Computed values

| crystal | symmetry | case | method | remark | result |
|---|---|---|---|---|---|
| Sn2Si5C | Cm | - | r2SCAN | - | V/N 20.3 Å³/atom |
| MgPtO3 | R3c | (11-20) surface, 10.3 Å film | r2SCAN | - | E_vac − E_VBM 6.25 eV |
| Pd5ZnBi | P4/mmm | Sb substituting for Bi, 1 in 4 | r2SCAN+SOC | - | near-Fermi-level density of states (DOS, window half-width ≈ 0.4 eV) 0.515 states/eV per atom |
| Nb2VAu | P4/mmm, no. 123 | - | PBEsol | - | C33 217.9 GPa; C44 35.40 GPa; ν_VRH 0.403 |
| CoPtCu4 | P-3m1 | (10-10) surface, 4.5 Å film | HSE06 | - | work function φ 4.63 eV |
| BaPdZn2 | R3m | (11-20) surface, 4.4 Å film | HSE06 | - | calculated electronic band gap 0.00 eV |
| Ti2AlSn | P4/mmm | neutral Al-on-Sn antisite, 32-atom cell, from the pure elements | r2SCAN+rVV10 | - | defect formation energy -0.27 eV |
| NbW3Si8 | P4/mmm | Sb substituting for Si (site 4 of 4), 1 in 32 | optB88-vdW | doubtful: it includes the strain energy of another functional's geometry | energy of substitution 1.54 eV |
| gamma2-Mn5Al8 | - | chromium-for-aluminum substitution (CrAl) (next to 9 Al and 3 Mn), substitution level 1/16 | r2SCAN | doubtful | lattice parameter a 12.84 Å; unit-cell parameter c 7.825 Å; average nearest-neighbor distance at the 12-coordinate dopant site 2.622 Å; lattice volume change on a per-atom basis 0.013 % |
| BaCa3Pd(1 0 0) | I4mm, no. 107 | 11.4 Å thick film | r2SCAN | - | work function φ 2.58 eV |
| ZrPd2Al5(1 0 0) | I4/mmm, no. 139 | 8.2 Å thick film | r2SCAN | - | work function φ 4.54 eV |
| GaB4P5 | Imm2, no. 44 | germanium-for-boron substitution (GeB) (site 1 of 2), substitution level 1/12 | GFN1-xTB (tight binding) | - | calculated gap between the highest occupied and lowest unoccupied levels 0.000 eV |
| Ta4B3Sn | P63/mmc, no. 194 | neutral missing tantalum atom (VTa) (6-fold site), 48-atom cell, chemical potentials of the pure elements | HSE06 | doubtful: it includes the strain energy of another functional's geometry | defect formation energy 8.12 eV |
| Ag3Cu4 | R-3m | (11-20) surface, 4.1 Å film | r2SCAN+SOC | doubtful: the k-mesh, or the interpolation on it, may be too coarse | near-Fermi-level density of states (DOS, window half-width ≈ 0.2 eV) 0.254 states/eV per atom |
| ordered ZnS0.4Se0.2Te0.4 | I-4m2, no. 119 | - | PBEsol | - | m_e* 0.11 m_e |
| ScTi2Ga4 | I4/mmm, no. 139 | neutral gallium-on-scandium antisite defect (GaSc), cell size N_atoms = 28 | PBEsol | - | near-Fermi-level density of states (DOS, window half-width ≈ 0.4 eV) 0.759 states/eV per atom |